Si3C2Ge (I-4m2) | LDA | min. optical phonon freq. at Γ (imag. as negative): 158.6 cm-1
hcp Mg, (11-20)-plane biaxial strain: -3.6% | GGA-PBEsol | min. optical phonon freq. at Γ (imag. as negative): 125.2 cm-1
Ti2Si3C5 (P3m1), under uniaxial strain of +1% in the [0001] direction | GGA-PBEsol | min. optical phonon freq. at Γ (imag. as negative): 82.60 cm-1
hcp Cd (P63/mmc), at 6 GPa | PBEsol+D3(BJ) | min. optical phonon freq. at Γ (imag. as negative): 59.09 cm-1
FeVO3 (R32) | SevenNet-l3i5 (machine-learned potential) | min. optical phonon freq. at Γ (imag. as negative): -208.5 cm-1
InBPSb (R3m) | GGA-PBEsol | min. optical phonon freq. at Γ (imag. as negative): 62.57 cm-1
MAX-phase Nb2CGa | GGA-PBEsol | min. optical phonon freq. at Γ (imag. as negative): 83.12 cm-1
WO3 (P-42_1m) | PET-MAD-S 1.6 (machine-learned potential) | min. optical phonon freq. at Γ (imag. as negative): -52.11 cm-1
GaAgO2 (P4/mmm) | PBE+D3(BJ) | min. optical phonon freq. at Γ (imag. as negative): -245.7 cm-1
TiCo2Al (P4/mmm), -2.4% uniaxial strain along [001] | GGA-PBEsol | min. optical phonon freq. at Γ (imag. as negative): 203.7 cm-1
In2PAs (R3m) | SevenNet-l3i5 (machine-learned potential) | min. optical phonon freq. at Γ (imag. as negative): 52.35 cm-1
GaIn2LuO6 (R3) | MACE-MPA-0 (machine-learned potential) | min. optical phonon freq. at Γ (imag. as negative): 115.5 cm-1
Zn2SeO (P3m1) | MACE-MPA-0 (machine-learned potential) | min. optical phonon freq. at Γ (imag. as negative): 37.54 cm-1
Na2CoAlO4 (C2/m) | GGA-PBEsol | min. optical phonon freq. at Γ (imag. as negative): 192.9 cm-1
ZrMoCN (P4/mmm) | GGA-PBEsol | min. optical phonon freq. at Γ (imag. as negative): 144.1 cm-1
ZnHgTe2 (P-4m2), under uniaxial strain of -0.75% in the [110] direction | GGA-PBEsol | min. optical phonon freq. at Γ (imag. as negative): 31.12 cm-1
GaInS2 (R3m), using the InGaSe2 cell parameters | MACE-MPA-0+D3(BJ) (machine-learned potential) | min. optical phonon freq. at Γ (imag. as negative): 59.24 cm-1
In3P2As (Pmm2) | PET-OMat-S+D3(BJ) (machine-learned potential) | min. optical phonon freq. at Γ (imag. as negative): 41.61 cm-1
1T-PtSe2 | LDA | min. optical phonon freq. at Γ (imag. as negative): 164.5 cm-1
Sb2Te3 (Pnma) | PBE+D3(BJ) | min. optical phonon freq. at Γ (imag. as negative): 12.08 cm-1
Lu2O3 (P-3m1) | revPBE | min. optical phonon freq. at Γ (imag. as negative): 97.60 cm-1
Co2Ir2Ru (I4/mmm) | MACE-MPA-0 (machine-learned potential) | min. optical phonon freq. at Γ (imag. as negative): 97.65 cm-1
tetragonal rutile SnO2 | GGA-PBE | min. optical phonon freq. at Γ (imag. as negative): 110.2 cm-1
CdGeTi2O6 (R3), using the MgGeTi2O6 cell parameters | GGA-PBE | min. optical phonon freq. at Γ (imag. as negative): 117.8 cm-1